First-principles data

CuAu-ordered AlGaAs2 in P-4m2, No. 115, germanium dopant on an aluminum site (Ge(Al)), ordered alloy by HSE (remark: a further charge may be stable; this method missed its lab check) → maximum stable charge state, q_max 1 e, lowest stable net charge 0.00 e
clean Ru(0001), band of the skeletal bend at Ru bonded to C and 9 Ru (mixed with the skeletal bend at CH2 bonded to C and three Ru; antisymmetric Ru-C stretch of CH2 bonded to C and three Ru; one mode per cell) at the reacting site before the step Et* + H* → C2H6 (earlier: C2H6 dissociates at a bond to H), cell area 1.0 nm² by GGA-PBEsol (remark: not checked against measurements) → infrared intensity I⊥ (per cell, field perpendicular to the surface plane) 0.0 km/mol
Re(0001) with 3.8×10¹⁴ Cl/cm² on its terrace, etch step *ReCl + *Cl → ReCl2(g) (the Re is an adatom, and takes Cl from the terrace), 1.05 nm² surface cell by transition-state theory on r²SCAN+rVV10 (remark: not checked against measurements; a higher saddle may lie on the way; the products lie above the transition state) → log10 of the rate constant of the barrier-crossing step at 25 °C, with k in s⁻¹ 1.8, log10 of the rate constant of the barrier-crossing step at 250 °C, with k in s⁻¹ 6.6, log10 of the rate constant of the barrier-crossing step at 600 °C, with k in s⁻¹ 9.1
amorphous indium-zinc oxide (5:1 In:Zn), O atom (bonded to 3 In and 1 Zn; 3.75 Å from the defect) at interstitial H (charge +1; as a hydroxyl; nearest metals Zn at 2.2 Å, In at 2.5 Å, In at 2.5 Å, Zn at 2.7 Å and In at 2.8 Å) by r²SCAN (remark: such values missed their lab check; a learned potential made the glass) → ¹⁷O NMR quadrupolar coupling parameter C_Q 1.81 MHz, η (EFG) 0.81
4H-SiC, carbon interstitial next to an aluminum dopant on a silicon site (C(i)–Al(Si)), 4H polytype, charge +1, Cs symmetry, atom: the defect's C, with 1 C, 1 Si and 1 Al as neighbours by r²SCAN → highest local vibrational mode (LVM) frequency with only this atom allowed to move 1340 1/cm, single-atom vibrational frequency along the axis of intermediate stiffness with all other atoms frozen 596 1/cm, lowest principal Einstein frequency of the atom with the rest of the lattice held fixed 393 1/cm
Al7BN8 in Cm, No. 8, zirconium dopant on a boron site (Zr(B)), ordered alloy by HSE → nearest-neighbour Zr–N distance, charge state +1 2.05 Å, off-center displacement of Zr (charge state +1) 0.18 Å, nearest-neighbour Zr–N distance, charge state 0 2.09 Å, off-center displacement of Zr (charge state 0) 0.33 Å, nearest-neighbour Zr–N distance, charge state -1 2.05 Å, off-center displacement of Zr (charge state -1) 0.20 Å
the reaction CH3Cl* → CH3* + Cl* on Ni-terminated δ-Ni2Si(100) (axes b < a < c) by rev-vdW-DF2 (remark: this method missed its lab check) → forward barrier Ea,fwd, referenced to the adsorbed reactant 0.70 eV, energy of the activated complex relative to the reactant in the gas phase -0.07 eV
α-quartz SiO2, carbon interstitial defect (C(i)), charge +1, spin 1/2, about C1 symmetry, nucleus: O with 2 Si at 1.58 to 1.63 Å, 3.57 Å from the atom with the most spin by HSE (remark: a lower, rearranged state exists) → isotropic ¹⁷O HFCC -7.97 MHz, anisotropic ¹⁷O hyperfine coupling constant b (A∥ = a + 2b) -4.83 MHz, oxygen-17 quadrupole coupling constant (QCC) -5.28 MHz, quadrupole asymmetry parameter 0.40, Voronoi atomic spin population ρ 0.025 electrons, integrated s spin density inside the atomic PAW sphere 0.001 electrons
AlCl3 adsorbed on zinc-blende ZnS(110), with one H2S for each top Zn, a third of them split into SH and H, coverage 0.82 per nm², intact by ωB97M-V//r²SCAN+rVV10 (remark: not checked against measurements) → energy of adsorption from half an isolated Al2Cl6 molecule -1.00 eV
gaseous Ti(OH)3, name: trihydroxotitanium by binary-encounter-Bethe (BEB) theory on Hartree-Fock orbitals with an ωB97M-V threshold (remark: not checked against measurements; Hartree-Fock's electronic state may differ from DFT's) → maximum total electron-impact ionization cross section 8.73 Å², electron energy E_max at peak ionization cross section 95 eV
pristine (0001) facet of α-phase Al2O3, O atom (in C3H9OSi; bonded to C and Si, and to Al of the surface) of reacted SiMe3(OMe) (split into C3H9OSi (on Al and O) and CH3 (on Al)), at a coverage of 0.73/nm² by r²SCAN+rVV10 (remark: other products may be lower) → O-C bond distance 1.45 Å, O-Si bond distance 1.76 Å, length of the O-Al bond to the substrate 1.85 Å, z coordinate relative to the highest non-hydrogen atom of the slab without adsorbate 2.0 Å
polar o-Hf0.5Zr0.5O2 with 12.5% of the cations replaced by Ce, (111) film, 0% biaxial strain, one Hf14Zr14Ce4O64 SQS by r²SCAN+rVV10 (remark: not checked against measurements) → εr^S (static, mean) 25.6, out-of-plane static dielectric constant at fixed strain 25.6, average ion-clamped dielectric constant ε∞ 5.17, εaa(0) at fixed strain, a being the long axis 22.1, static dielectric constant along b at fixed strain 27.0, static relative permittivity εr along the polar c-axis at constant strain 27.7
single Cu_Si defect 3.1 Å beneath the Si-terminated PtSi(011) surface, crystal axes b, a, c in order of increasing length by RPBE on rescaled rev-vdW-DF2 geometries (remark: the same calculation in rev-vdW-DF2 missed its lab check on pure metals) → reaction energy ΔE for host + Cu(s) → Cu-substituted host + Si(s) 0.65 eV, segregation energy relative to the equivalent site 5.1 Å below the surface (negative if this site is favored) 0.13 eV
InMe3 adsorbed on amorphous HfO2 with 6.7 OH per nm², adsorbed without dissociation, 0.84/nm² by rev-vdW-DF2//r²SCAN+rVV10 (remark: not checked against measurements; one small patch, and a learned potential made the glass) → adsorption energy, negative when adsorption is favourable -0.93 eV
Pca2_1 Hf0.5Zr0.5O2:(Gd,Ti) with 12.5% Gd and 6.25% Ti on the cation sublattice and 3.12% charge-compensating V_O on the O sublattice, cell and ions relaxed to zero stress, single Hf13Zr13Gd4Ti2O62 SQS cell by HSE06 on r²SCAN+rVV10 geometries (remark: not checked against measurements; the polar phase is strongly distorted; 4f levels left out) → calculated Eg (counting any defect levels) 4.58 eV
the gas-phase reaction Al(CH3CH(CH2)CH3)2I → Al(CH3CH(CH2)CH3)2 + I by r²SCAN+rVV10//PBE0-D3(BJ) (remark: not checked against measurements) → ΔHr(T = 298 K) 358.6 kJ/mol
a-InGaZnO (In:Ga:Zn = 2:2:1), In atom (neighbours O at 2.05, 2.15, 2.26, 2.40 and 2.64 Å; H at 1.72 Å; nearest metal Ga at 3.20 Å; 1.72 Å from the defect) at interstitial H (charge -1; as H on metal; nearest metals In at 1.7 Å, Ga at 2.5 Å, Ga at 2.6 Å, Ga at 3.3 Å and Ga at 3.3 Å) by r²SCAN ΔSCF (remark: not checked against measurements; a learned potential made the glass; the structure isn't a minimum in HSE06; usually not the lowest form at this charge; without the cell's charged background, about 0.2 eV higher per unit of positive charge) → XPS chemical shift ΔEb of the In 3d level relative to its mean in the defect-free film -0.06 eV
isolated neutral S–Pb diatomic system, lowest-energy electronic solution found, vs. two non-interacting atoms by scalar-relativistic PBE0 (remark: not checked against measurements; lacks spin-orbit coupling, which matters here) → interaction energy at a separation of 1.6 Å 8.747 eV, interaction energy at a separation of 1.8 Å 0.184 eV, interaction energy at a separation of 2 Å -3.412 eV, interaction energy at a separation of 2.2 Å -4.541 eV
perovskite (CaTiO3)_8 containing 1 Ca-site La and 1 Ti-site Ga, single quasirandom supercell with P1 symmetry at zero stress by r²SCAN+rVV10 (remark: not checked against measurements) → mean distance between gallium and its coordinating neighbours 1.979 Å, minimum bond length around Ga 1.966 Å, effective co-ordination number of gallium 6, greatest distance of any Ga atom from its ideal site 0.03 Å, greatest distance of any O atom from its ideal site 0.48 Å
surface reaction between WO2Cl2* and SiH3* giving WO2Cl* and SiH3Cl* on tungsten (110) by harmonic transition-state theory on r²SCAN+rVV10//rev-vdW-DF2 (remark: the same calculation in rev-vdW-DF2 missed its lab check on barriers) → lg(k_rev/s⁻¹) at 300 °C, site-normalised, unit coverages 2.6
O interstitial in low-density amorphous InGaZnO4 (4.75 g/cm³), site forming a peroxide in charge state 0, one O bonded to Zn (1.92 Å) and In (2.20 Å), the other to two In (2.14 and 2.31 Å), Fermi level at the CBM, relative to ½O2 by HISS (remark: a learned potential made the glass; not checked against measurements, and a related check on crystals missed; one site in one model; includes a lasting rearrangement of the glass) → energy required to form the defect in charge state 0 0.63 eV
LiAg in I41/amd, r2SCAN structure by r²SCAN + spin-orbit coupling + Boltzmann transport with a constant mean free path (remark: the same calculation in r2SCAN missed its lab check; the lattice has imaginary phonons at 295 K in one or more functionals; the mean Hall coefficient's sign depends on the scattering that is assumed) → initial slope dρ_H/dB of the ordinary Hall resistivity for B ∥ a at 295 K (negative if electron-like) -1.20 ×10⁻¹⁰ m³/C, low-field ordinary Hall coefficient RH at 295 K for B ∥ c -1.18 ×10⁻¹⁰ m³/C, ordinary Hall effect (OHE) coefficient averaged over orientations at 295 K (weak field, negative for electrons) -1.20 ×10⁻¹⁰ m³/C
NiSi2(132) surface, fluorite structure, unreconstructed, terrace ending in a whole Si-Ni-Si layer, vicinal to (111), lowest-energy edge termination in PBEsol at midway chemical potentials, whose least coordinated atom is Si with 5 neighbours, stoichiometric by GGA-PBEsol (remark: not checked against measurements) → electron work function 4.82 eV
ZrHfO4 in Pc, No. 7, hafnium-site vacancy (V(Hf)), polar orthorhombic phase, Hf and Zr in alternate (001) planes, charge -1, spin 1/2, about C1 symmetry, nucleus: Zr with 7 O at 1.98 to 2.29 Å, 4.63 Å from the atom with the most spin by HSE (remark: the state is in doubt; the isotropic part is numerically unsure by about 3 MHz; the isotropic part lacks core polarization) → ⁹¹Zr hyperfine interaction tensor eigenvalue closest to zero 0.47 MHz, ⁹¹Zr principal hyperfine coupling constant of intermediate magnitude 0.52 MHz, ⁹¹Zr hyperfine interaction tensor eigenvalue of greatest magnitude -1.41 MHz
CH2(ads) → CH(ads) + H(ads) on Ir(111) at a C precoverage of 3.9 nm⁻², surface cell area 1.03 nm² by harmonic transition-state theory on rev-vdW-DF2 (remark: this method missed its lab check on clean surfaces' barriers; an adsorbed state may be short-lived; the search may have missed a lower arrangement of the layer) → log10 of the forward rate constant in s⁻¹ at 200 °C 13.0, log10 of the forward rate constant in s⁻¹ at 300 °C 13.1, log10 of the forward rate constant in s⁻¹ at 400 °C 13.1
amorphous indium-gallium oxide (1:5 In:Ga), Ga atom (neighbours O at 1.82, 1.87, 1.90 and 1.92 Å; nearest metal Ga at 2.80 Å; 2.12 Å from the defect) at an O vacancy (charge +2; the missing O was bonded to 3 Ga; nearest metals Ga at 1.7 Å, Ga at 2.1 Å, Ga at 2.2 Å, Ga at 2.4 Å and Ga at 3.2 Å) by LAK on r²SCAN geometries (remark: such values missed their lab check; a learned potential made the glass) → ⁷¹Ga QCC (C_Q) 22.3 MHz, η (EFG) 0.84
H-passivated Si(111), reaction BH3(g) + H* → BH2* + H2(g) (exchange with a surface group; the two bonds swap partners) at a surface Si atom, 1.15 nm² surface cell by ωB97M-V//r²SCAN+rVV10 with a CCSD(T) cluster correction (remark: not checked against measurements; a higher saddle may lie on the way; no saddle was found) → Ea from the adsorbed state 0.67 eV
a-In-Ga-Zn-O (In:Ga:Zn = 2:1:1) containing an O_i defect, charge 0, as a peroxide ion, with O bonded to In at 2.18 Å, Ga at 2.19 Å, In at 2.24 Å, and O bonded to In at 2.11 Å by r²SCAN (remark: a learned potential made the glass) → bond distance R_O–O 1.469 Å, highest defect-mode frequency in the harmonic, fixed-host approximation 910 1/cm, average partial charge of that oxygen from Bader analysis -0.70 e
oxygen vacancy near the interface between nitrided SiO2 and the polar faces of 4H-SiC, 3.9 Å inside amorphous SiO2 from interface 1 between nitrided SiO2 and the (0001) Si face of 4H-SiC, 2-fold Si-coordinated site by TASK (remark: one site in one model; the same calculation in HSE06 missed its lab check) → effective correlation energy U_eff at charge state 0 4.15 eV
a-Si3N4 with an areal density of 4.3 per nm² for NH2 and 4.3 per nm² for NH, reaction N-H* + Mo(NtBu)2(NMe2)2 → N-Mo(NtBu)(NHtBu)(NMe2)2* (Mo(NtBu)2(NMe2)2 = bis(tert-butylimido)bis(dimethylamido)molybdenum), supercell area 2.33 nm², p_gas = 10 Pa by transition-state theory on r²SCAN+rVV10 (remark: this method missed its lab check on sticking probabilities; a lower path may exist; its edge-sharing tetrahedra may be unusually reactive; one patch of a glass that a learned potential made; the product can fall back, so it assumes a further step that takes 1 s; the slab has a lower form; with estimated vibrations) → log10(r_net / s⁻¹) per site at 150 °C, competing reactions neglected -10.2, log10(r_net / s⁻¹) per site at 250 °C, competing reactions neglected -11.6, log10(r_net / s⁻¹) per site at 350 °C, competing reactions neglected -12.7, log10(r_net / s⁻¹) per site at 450 °C, competing reactions neglected -13.4
Si2N2O in Cmc2_1, No. 36, silicon-site vacancy (V(Si)), net magnetization 0 μB (q = 0), 1 μB (q = -1), metastable geometry for q = 0 by HSE (remark: a lower electronic state was found; one charge is never the lowest (negative U); such energies were too low in their lab check) → photon energy of vertical emission on electron capture at charge 0, if radiative 3.95 eV, E_abs for hole photoemission to the valence band from q = 0 (vertical) 2.65 eV
Zn-Mo co-doped wurtzite GaN with 6.25% Zn and 2.08% Mo on the cation sites, cell and ions relaxed to zero stress, one Ga44Zn3MoN48 SQS cell, single ferroelectric domain by GGA-PBEsol (remark: the same calculation in r2SCAN+rVV10 missed its lab check) → piezoelectric modulus d33 2.9 pm/V, piezoelectric modulus d31 -1.6 pm/V, piezoelectric modulus d15 -3.2 pm/V, effective thin-film piezoelectric constant d33,f, clamped in plane, along c 2.10 pm/V